Calculated properties

solid B3S3Br3 (SMILES BrB1SB(Br)SB(Br)S1), molecular solid crystallizing in P21/c, primitive cell containing 4 formula units
functional: rev-vdW-DF2
remark: this method missed its lab check on differences between like compounds; melting and decomposition are ignored; this functional's sublimation energies depend on the pseudopotentials
log10 of the vapor pressure in Pa (25 °C): -1.2
log10 of the vapor pressure in Pa (50 °C): 0.0
log10 of the vapor pressure in Pa (100 °C): 2.0
log10 of the vapor pressure in Pa (150 °C): 3.5
sublimation temperature at a vapor pressure of 1 Torr: 377 K

Sc/V co-substituted rutile TiO2 (1 Sc and 1 V per 16 f.u., each replacing one Ti), lowest in energy of the arrangements tried, relaxed to σij = 0, Cm space group, indexed on the ideal rutile cell with a ≤ b
functional: r2SCAN+rVV10
remark: not checked against measurements; the cell is polar, so this may be a frozen ferroelectric's response; undoped rutile TiO2 comes out much too soft; includes local shifts around the defects
ionic polarization from formal charges: 6.9 μC/cm²

baddeleyite (ZrO2), substitutional Cu on the Zr site, charge -1, atom: O with 1 Cu at 1.82 Å and 2 Zr at 2.06 to 2.19 Å, 1.8 Å from the defect
functional: HSE06 ΔSCF on r2SCAN geometries
remark: such values missed their lab check; the ground state's spin is unsure
core-level O 1s binding-energy shift (relative to the same site in the perfect crystal): -0.10 eV
core-level O 1s binding-energy shift (relative to the mean over O's sites in the perfect crystal): -0.35 eV

cubic Al3Sc [Pm-3m], interstitial B neighboring a vacant Sc site
functional: r2SCAN + defect scattering theory
remark: not checked against measurements
residual resistivity in the dilute limit: 21.1 μΩ cm per at.%

β-Ga2O3 [C2/m], substitutional Al on the Ga site neighboring substitutional Be on the Ga site, charge 0, spin 1/2, on the Ga site with 4 O at a mean 1.84 Å and the Ga site with 6 O at a mean 2.00 Å, about C1 symmetry, nucleus: Be with 3 O at 1.60 to 1.65 Å, part of the defect, 2.01 Å from the atom with the most spin
functional: PBEsol on HSE06 geometries
isotropic ⁹Be hyperfine coupling a: 2.07 MHz
axial ⁹Be hyperfine coupling b (A∥ = a + 2b): -0.61 MHz
quadrupole coupling eQVzz/h of ⁹Be: 1.19 MHz
net spin on the atom (in its Voronoi cell): -0.007 electrons

amorphous oxide with a metal composition of In:Ga:Zn = 1:3:2, Ga atom (bonded to 4 O at 1.85 to 1.88 Å), pristine, quenched model 6
functional: r2SCAN with semicore states
remark: such values missed their lab check; a learned potential made the glass
quadrupole coupling C_Q of ⁷¹Ga: -12.4 MHz

gaseous Rh(O)H, name: hydridooxorhodium
functional: binary-encounter-Bethe (BEB) theory on G0W0 levels//ωB97X-D3(BJ)
remark: not checked against measurements
total electron-impact ionization cross section at 70 eV: 8.17 Å²
total electron-impact ionization cross section at 100 eV: 8.14 Å²
total electron-impact ionization cross section at 200 eV: 6.80 Å²
total electron-impact ionization cross section at 500 eV: 4.19 Å²
total electron-impact ionization cross section at 1000 eV: 2.59 Å²

hydroxylated m-HfO2(001) with 7.6 bridging OH/nm², band of the Mo-Cl stretch of Cl bonded to Mo (one mode per cell) at the reacting site after the step O-H* + MoO2Cl2 → O-MoO2Cl* + HCl, 1.1 nm² per periodic cell
functional: DFT (PBEsol)
remark: such values missed their lab check in r2SCAN+rVV10; the product may have lower forms; less sure, as it couples to atoms that were held
harmonic wavenumber: 318 cm-1

cubic Sc2O3 [Ia-3], Sn on Sc's site next to a vacancy of Sc, in the lowest form on its migration path
functional: hybrid DFT (HSE06)
remark: a rival form or path lies close; not checked against measurements
lowest principal value of the elastic dipole (positive if it expands the crystal) (charge -2, Fermi level at the valence band top): 6.5 eV
middle principal value of the elastic dipole (positive if it expands the crystal) (charge -2, Fermi level at the valence band top): 6.9 eV
highest principal value of the elastic dipole (positive if it expands the crystal) (charge -2, Fermi level at the valence band top): 15.0 eV

bixbyite In2O3, substitutional N on the O site, N↑ − N↓ equivalent to 1 μB at q = 0 and 0 μB at q = -1
functional: HISS
remark: such values missed their lab check
relaxation energy (charge 0, from the geometry of charge -1): 1.13 eV
Huang Rhys factor (charge 0, from the geometry of charge -1): 34
effective phonon energy (charge 0, along the 0/-1 configuration coordinate): 30 meV
relaxation energy (charge -1, from the geometry of charge 0): 1.31 eV
Huang Rhys factor (charge -1, from the geometry of charge 0): 32
effective phonon energy (charge -1, along the 0/-1 configuration coordinate): 38 meV

aqueous [Mn(C3H2O4)(OH)(H2O)3]⁻, trigonal bipyramidal, sextet, ligand bound by 1 carboxyl O; ligand, in any protonation state: malonate
functional: ωB97M-V/SMD//B3LYP-D4 with no outer waters
Wiberg bond order from Mn to the ligand's carboxyl O: 0.18
Wiberg bond order from Mn to hydroxide: 0.35
lowest Wiberg bond order from Mn to water: 0.13
highest Wiberg bond order from Mn to water: 0.17

β-Si3N4(0001) with 6.0 surface NH2 and 6.0 surface NH species per square nanometre, reaction N-Zr(NEtMe)3* + NH3 → N-Zr(NH2)(NEtMe)2* + HNEtMe (co-reactant's ligand exchange; following N-H* + Zr(NEtMe)4 → N-Zr(NEtMe)3* + HNEtMe; the grafted Zr is bonded to one NH and one NH2 of the surface), in-plane supercell area 1.50 nm²
functional: r2SCAN+rVV10
zero-point correction to the activation barrier (from the adsorbed state): -0.15 eV
zero-point correction to the transition-state energy (relative to the separated reactants): -0.06 eV
zero-point correction to the adsorption energy before reaction: 0.09 eV
zero-point correction to the reaction energy (from the separated reactants to the separated products): 0.02 eV

α-cristobalite SiO2(101) surface with 4.9 single silanol groups per nm², band of the bend of OH bonded to Hf and Si (one mode per cell) at the reacting site after the step O-HfCl3* + MeOH → O-HfCl2(OMe)* + HCl (earlier: HfCl4 binds at O-H and loses Cl as HCl), 1.6 nm² per periodic cell
functional: r2SCAN+rVV10
remark: such values missed their lab check in r2SCAN+rVV10; the product may have lower forms
harmonic wavenumber: 1058 cm-1

the gas-phase ligand exchange MgCp2 + AlCl3 → MgCpCl + AlCpCl2
functional: PW6B95-D3(BJ)//ωB97X-D3(BJ)
remark: not checked against measurements
reaction enthalpy at 298 K: 0.1 kJ/mol

uncovered (110) face of molybdenum, band of the up-and-down vibration of H bonded to three Mo (mixed with the in-plane vibration of H bonded to three Mo; 3 modes per cell) at the reacting site after the step SiH2* → SiH* + H* (earlier: SiH4 dissociates at its bond to H, then the fragment gives H to the face), 1.1 nm² per periodic cell
functional: r2SCAN+rVV10
remark: such values missed their lab check in r2SCAN+rVV10; the product may have lower forms
harmonic wavenumber (intensity-weighted mean): 1144 cm-1
harmonic wavenumber with D in place of H: 811 cm-1

MgZnO2 (Pmc2₁) with 6.25% W substitution for Mg (1.3×10²¹ cm⁻³), ordered alloy host, neutral dopants in a periodic supercell, lattice fixed at undoped r2SCAN values, Cs site, without spin-orbit coupling
functional: DFT (r2SCAN)
remark: not checked against measurements; another form is close in energy, and other methods may prefer it
mean energy of the majority-spin W d level in the conduction band (above the valence band edge): 4.69 eV
bottom of the majority-spin W d level in the conduction band (above the valence band edge): 4.52 eV
top of the majority-spin W d level in the conduction band (above the valence band edge): 5.03 eV
filling of the majority-spin W d level in the conduction band: 0.0 %
share on W of the majority-spin W d level in the conduction band: 54 %